According to DFT-r2SCAN, CaAsP (Pm) (at 600 K) has a κ_lat of 2.1 W/mK, an isotope-pure lattice thermal conductivity (LTC) of 2.1 W/mK, a κ_ph with boundary scattering for 100 nm grains of 1.7 W/mK, a lattice thermal diffusivity of 1.1 mm²/s, an isochoric heat capacity per unit volume of 1.87 MJ/(m³ K) and a heat-capacity-weighted relative anharmonic linewidth (% of phonon frequency) of 3.7.
According to r2SCAN+rVV10, LaBi3S6 (P21/m) (at 600 K) has a lattice thermal conductivity along the a axis of 0.67 W/mK, a lattice thermal conductivity κ_l in the b direction of 1.3 W/mK and a κ_L,c of 0.56 W/mK.
At the DFT-r2SCAN level, Mg2ZnSb2 (P3m1) (at 300 K) shows a lattice thermal conductivity along the a axis of 1.5 W/mK, a lattice thermal conductivity κ_l in the b direction of 1.5 W/mK and a κ_L,c of 0.88 W/mK.
According to r2SCAN+rVV10, Ba₂GaSbO (P2₁/m, monoclinic) (calculated at 600 K) has a lattice thermal conductivity along the a axis of 1.1 W/mK, a lattice thermal conductivity κ_l in the b direction of 1.6 W/mK and a κ_L,c of 0.96 W/mK.
According to r2SCAN+rVV10, CuMg₂InSe₄ (Cm, monoclinic) (calculated at 300 K) has a κ_lat of 4.0 W/mK, an isotope-pure lattice thermal conductivity (LTC) of 4.1 W/mK, a κ_ph with boundary scattering for 100 nm grains of 2.4 W/mK, a lattice thermal diffusivity of 2.6 mm²/s, an isochoric heat capacity per unit volume of 1.55 MJ/(m³ K) and a heat-capacity-weighted relative anharmonic linewidth (% of phonon frequency) of 2.3.
At the DFT-r2SCAN level, Rb₃AuGe₄ (Pmmn, orthorhombic) (calculated at 300 K) shows a κ_lat of 0.54 W/mK, an isotope-pure lattice thermal conductivity (LTC) of 0.54 W/mK, a κ_ph with boundary scattering for 100 nm grains of 0.43 W/mK, a lattice thermal diffusivity of 0.44 mm²/s, an isochoric heat capacity per unit volume of 1.21 MJ/(m³ K) and a heat-capacity-weighted relative anharmonic linewidth (% of phonon frequency) of 6.1.
According to DFT-r2SCAN, LaYO₂Te (I4mm, tetragonal) (calculated at 300 K) has a lattice thermal conductivity along the a axis of 6.7 W/mK, a lattice thermal conductivity κ_l in the b direction of 6.7 W/mK and a κ_L,c of 2.4 W/mK.
At the DFT-r2SCAN level, NaLiNb₂O₄ (P3̄m1, trigonal) (calculated at 300 K) shows a κ_lat of 20 W/mK, an isotope-pure lattice thermal conductivity (LTC) of 20 W/mK, a κ_ph with boundary scattering for 100 nm grains of 14 W/mK, a lattice thermal diffusivity of 6.4 mm²/s, an isochoric heat capacity per unit volume of 3.08 MJ/(m³ K) and a heat-capacity-weighted relative anharmonic linewidth (% of phonon frequency) of 1.4.
At the r2SCAN+rVV10 level, Sr₂CaSnSe₄ (P2/m, monoclinic) (calculated at 600 K) shows a κ_lat of 1.2 W/mK, an isotope-pure lattice thermal conductivity (LTC) of 1.2 W/mK, a κ_ph with boundary scattering for 100 nm grains of 1.1 W/mK, a lattice thermal diffusivity of 0.86 mm²/s, an isochoric heat capacity per unit volume of 1.44 MJ/(m³ K) and a heat-capacity-weighted relative anharmonic linewidth (% of phonon frequency) of 7.3.
According to DFT-r2SCAN, Ba₂Si₃O₈ (P2₁/c, monoclinic) (calculated at 300 K) has a κ_lat of 1.6 W/mK, an isotope-pure lattice thermal conductivity (LTC) of 1.6 W/mK, a κ_ph with boundary scattering for 100 nm grains of 1.4 W/mK, a lattice thermal diffusivity of 0.89 mm²/s, an isochoric heat capacity per unit volume of 1.79 MJ/(m³ K) and a heat-capacity-weighted relative anharmonic linewidth (% of phonon frequency) of 3.0.
According to DFT-r2SCAN, MgB2C2 (Pnnm) (at 300 K) has a κ_lat of 49 W/mK, an isotope-pure lattice thermal conductivity (LTC) of 56 W/mK, a κ_ph with boundary scattering for 100 nm grains of 32 W/mK, a lattice thermal diffusivity of 22 mm²/s, an isochoric heat capacity per unit volume of 2.25 MJ/(m³ K) and a heat-capacity-weighted relative anharmonic linewidth (% of phonon frequency) of 0.85.
According to DFT-r2SCAN, La₃BS₆ (Cmc2₁, orthorhombic) (calculated at 600 K) has a κ_lat of 1.2 W/mK, an isotope-pure lattice thermal conductivity (LTC) of 1.2 W/mK, a κ_ph with boundary scattering for 100 nm grains of 0.97 W/mK, a lattice thermal diffusivity of 0.75 mm²/s, an isochoric heat capacity per unit volume of 1.62 MJ/(m³ K) and a heat-capacity-weighted relative anharmonic linewidth (% of phonon frequency) of 4.3.